B–O bond breaking by OH⁻(aq) in the BF$_2$-OSi(OH)$_3$ cluster model of borosilicate glass, with 3 extra explicit water molecules and 1 M etchant, via an associative route by ωB97M-V/C-PCM//B3LYP-D4 (remark: this method missed its lab check; the change with temperature is unreliable; rough, as its top isn't a saddle) → log10 of the Eyring rate per bond in s⁻¹ (80 °C, 1 mol/L of etchant) -2.4
the aqueous oxidation of the Si-Si bond of Si(SiH3)F2-SiH3 (a cluster model of silicon) by HO2⁻, 6 further explicit waters, etchant at 1 mol/L, multistep oxidation by LC-ωPBE-D3(BJ)/SMD//B3LYP-D4 (remark: this method missed its lab check; the change with temperature is unreliable; another of the molecules may react from a side branch more easily) → log10 of the Eyring rate per bond in s⁻¹ (80 °C, 1 mol/L of etchant) 5.8
HF$_2$⁻ attack on a Si(OSiH$_3$)(OH)$_2$-OSiH$_3$ cluster representing SiO$_2$ with Si–O bond rupture in aqueous medium, cluster-continuum, 1 added explicit waters, etchant at 1 M, addition–elimination via an adduct by PBE0-D3(BJ)/SMD//B3LYP-D4 (remark: this method missed its lab check; the change with temperature is unreliable; with so few waters the barrier may be far off) → log10 of the Eyring rate per bond in s⁻¹ (80 °C, 1 mol/L of etchant) 4.3
HF-induced splitting of MoO$_2$(OH)-OMoO$_2$OH (MoO$_3$ model cluster) at its Mo–O bond under aqueous conditions, 2 added explicit waters, c(etchant) = 1 mol/L, via initial addition of the new group to the metal by ωB97M-V/C-PCM//B3LYP-D4 (remark: this method missed its lab check; the change with temperature is unreliable; the metal has fewer neighbors than in many solids, so may react far more easily than its film; the metal may hold too few waters; ωB97M-V's barriers on metals are below measured ones; forms with a further bridge, which can be much lower, were left out) → log10 of the Eyring rate per bond in s⁻¹ (80 °C, 1 mol/L of etchant) 7.8
HCl-induced splitting of Al(OH)$_2$(H$_2$O)-SbH$_2$ (AlSb model cluster) at its Al–Sb bond under aqueous conditions, microsolvated by 3 additional H2O, c(preassociated etchant) = 1 mol/L, entering ligand first adds to the metal center by PBE0-D3(BJ)/SMD//B3LYP-D4 (remark: this method missed its lab check; the change with temperature is unreliable; the metal has fewer neighbors than in many solids, so may react far more easily than its film; the metal may hold too few waters; ωB97M-V's barriers on metals are below measured ones) → log10 of the Eyring rate per bond in s⁻¹ (80 °C, 1 mol/L of preassociated etchant) 6.3
aqueous reaction of water with the InAs model cluster In(OH)$_2$(H$_2$O)-AsH$_2$ that breaks the In–As bond, pure-water hydrolysis, 3 explicit water molecules added by LC-ωPBE-D3(BJ)/SMD//B3LYP-D4 (remark: this method missed its lab check; the metal has fewer neighbors than in many solids, so may react far more easily than its film; the metal may hold too few waters; ωB97M-V's barriers on metals are below measured ones) → log10 of the Eyring rate per bond in s⁻¹ (25 °C, in pure water) -2.2
aqueous cleavage of the Si-O bond of Si(CH3)2-O in the ring Si(CH3)2O(SiH2O) (a cluster model of a low-k organosilicate) by acid hydrolysis with H3O⁺, with 3 extra explicit water molecules and 1 M etchant, via an associative route by LC-ωPBE-D3(BJ)/SMD//B3LYP-D4 (remark: this method missed its lab check; the change with temperature is unreliable; probably too high, as the hydronium must stay beside the bond) → log10 of the Eyring rate per bond in s⁻¹ (80 °C, 1 mol/L of etchant) 3.7, log10 of the Eyring rate per bond in s⁻¹ (160 °C, 1 mol/L of etchant) 3.7
the aqueous cleavage of the Si-N bond of Si(NHSiH3)(OH)2-NHSiH3 (a cluster model of silicon nitride) by HF2⁻, 3 further explicit waters, etchant at 1 mol/L, associative path by r2SCAN-D4/SMD//B3LYP-D4 (remark: this method missed its lab check; the change with temperature is unreliable; ωB97M-V's Si-N barriers are far below those from measured etch rates) → log10 of the Eyring rate per bond in s⁻¹ (80 °C, 1 mol/L of etchant) 4.5